Au$_{2}$RbCsS$_{4}$ (P4/m)
functional: PBEsol
mean atomic volume: 27 Å³ per atom

Zn$_{3}$CuAu$_{2}$Sc$_{3}$ (P31m)
functional: BLYP
D(E) averaged from about 0.4 eV below to about 0.4 eV above E$_{F}$: 0.707 states/eV per atom

Pd$_{2}$NiPt$_{3}$Ca$_{3}$Ge$_{6}$ (F222)
functional: r2SCAN
ΔE$_{f}$: -0.7 eV per atom

KHfO3 (C2/m), neutral O vacancy (3-fold site), 40-atom cell, from the pure elements
functional: HSE06
remark: doubtful: it includes the strain energy of another functional's geometry
formation energy: 6.9 eV

ordered InP$_{0.6}$Sb$_{0.4}$ (C2), neutral missing In atom (site 3 of 3), relative to the pure elements, supercell of 40 atoms
functional: AM05
remark: doubtful: it includes the strain energy of another functional's geometry
formation energy: 3.3 eV

TiSi2-type Al$_{2}$Ru, Ru-site Pb, 1-in-8 replacement
functional: r2SCAN
substitutional energy: 6.7 eV

Ba2AuO2Br (R-3m), (11-20) surface, 4.3 Å film
functional: HSE06
⟨d$_{NN}$⟩: 2.337 Å
film thickness measured between the outermost atomic centers: 2.339 Å
separation of the closest pair of atoms: 1.986 Å

HfCa$_{6}$O$_{8}$ (Fm$\bar{3}$m)
functional: mBJ
calculated E$_{g}$: 5.8 eV

Sn$_{2}$Ag$_{4}$Ba$_{3}$ (C2/m)
functional: r2SCAN
separation of the closest pair of atoms: 2.744 Å

Cd$_{3}$LiRbO$_{4}$(010) (Cm), 7.3 Å thick film
functional: GAM
E$_{vac}$ − E$_{CBM}$: 3.5 eV

Mg$_{5}$SrP$_{4}$ (P$\bar{3}$m1)
functional: HISS
calculated E$_{g}$: 2.2 eV

ScSr$_{2}$SbO$_{6}$ (C2/m), neutral interstitial Li atom, relative to the pure elements, supercell of 30 atoms
functional: PBEsol
formation energy: 2.0 eV

La2O (P4/mmm), N substituting for O, 1 in 8
functional: r2SCAN
substitutional energy: 3.0 eV

ordered Mg$_{0.25}$Zn$_{0.75}$Te (Amm2), Zn-site Cu (site 2 of 2), 1-in-12 replacement
functional: HSE06
substitutional energy: 1.7 eV

Zr2N2Se (P63/mmc), (10-11) surface, 6.1 Å film
functional: HSE06
E$_{vac}$ − E$_{CBM}$: 4.7 eV

Sn$_{3}$Pd$_{3}$Mg$_{2}$ (P6$_{3}$/mcm)
functional: WC
D(E) averaged from about 0.4 eV below to about 0.4 eV above E$_{F}$: 0.334 states/eV per atom

gamma-TeO$_{2}$ (P2$_{1}$2$_{1}$2$_{1}$), Te-site Bi, 1-in-8 replacement
functional: r2SCAN
a: 4.397 Å
unit cell dimension b: 5.073 Å
c-axis length: 8.650 Å
⟨d⟩ from the doped site to its 4 NNs: 2.224 Å
ΔV/V (per-atom volumes): 1.460 %

AlPt$_{6}$Mg$_{5}$ (Immm), Pt-site Fe (13-fold site), 1-in-12 replacement
functional: PBEsol+SOC
D(E) averaged from about 0.4 eV below to about 0.4 eV above E$_{F}$: 0.338 states/eV per atom
net spin magnetization integrated over the cell: 2.132 Bohr magnetons
maximum local spin moment: 2.407 Bohr magnetons
magnitude of the largest atomic orbital magnetic moment: 0.106 Bohr magnetons

Ra$_{2}$GeO$_{4}$(001) (I4/mmm), 6.7 Å thick film
functional: HSE12s
ionization potential (IP): 3.8 eV

OsCs$_{2}$Cl$_{5}$Br(100) (I4mm), 10.9 Å thick film
functional: PBEsol
D(E) averaged from about 0.2 eV below to about 0.2 eV above E$_{F}$: 0.752 states/eV per atom
spin polarization near the Fermi level: -99.98 %
maximum local spin moment: 1.254 Bohr magnetons

ordered Sr$_{0.5}$Ca$_{1.5}$Ge (Pmc2$_{1}$)
functional: r2SCAN
mean atomic volume: 29 Å³ per atom

VNbTa$_{2}$N$_{4}$(11$\bar{2}$0) (P$\bar{6}$m2), 5.8 Å thick film
functional: SevenNet-0 (machine-learned potential)
γ$_{surf}$: 1.9 J/m²

Sc2IrPd3Si4 (C222), In substituting for Pd (4-fold site), 1 in 9
functional: HSE12s
D(E) averaged from about 0.4 eV below to about 0.4 eV above E$_{F}$: 0.333 states/eV per atom

Al$_{3}$Ag$_{7}$(110) (Pmm2), 4.7 Å thick film
functional: r2SCAN+D3(BJ)
remark: doubtful: it includes the strain energy of another functional's geometry
γ$_{surf}$: 1.1 J/m²

ZrTl$_{4}$Te$_{4}$(110) (C2/m), 4.0 Å thick film
functional: PBEsol
E$_{vac}$ − E$_{CBM}$: 4.1 eV

La$_{5}$PSe$_{4}$(001) (I4/mmm), 15.0 Å thick film
functional: PET-MAD-S 1.6 (machine-learned potential)
γ$_{surf}$: 0.6 J/m²

ThNiAl (P-62m), (10-10) surface, 12.0 Å film
functional: PBEsol
γ$_{surf}$: 1.7 J/m²

ZnAg$_{4}$Sc$_{5}$(110) (P4/mmm), 9.5 Å thick film
functional: PBEsol
workfunction: 3.7 eV

CoCl$_{3}$ (R$\bar{3}$), sheet, 1-layer slab
functional: LDA
calculated lowest direct bandgap: 1.049 eV

MnZr$_{6}$S$_{2}$ (P31m)
functional: r2SCAN
D(E) averaged from about 0.4 eV below to about 0.4 eV above E$_{F}$: 0.678 states/eV per atom
spin polarization near the Fermi level: -4.36 %
maximum local spin moment: 1.880 Bohr magnetons

Hf2FeCu (Fm-3m), (110) surface, 4.5 Å film
functional: HSE06
D(E) averaged from about 0.2 eV below to about 0.2 eV above E$_{F}$: 0.642 states/eV per atom
spin polarization near the Fermi level: 36.31 %
maximum local spin moment: 2.322 Bohr magnetons

InCdZnNaS$_{4}$ (Cm)
functional: evGW@r2SCAN
calculated E$_{g}$: 3.0 eV